Computed values

orthorhombic CaPdZn (space group Imma) / optPBE-vdW / calculated bandgap 0.00 eV